Calculated properties

Compound, Space group, Functional, Remark, Bulk modulus [GPa]
W2CuCS2, P3m1, PET-OMAD-S (machine-learned potential), doubtful: the cell is unstable against strain in DFT, 170
GdSnO, No. 129, HSE06, -, 72
Au6Pd, No. 123, EAM (force field), -, 155
Ti2NbCu, No. 225, PBEsol, -, 146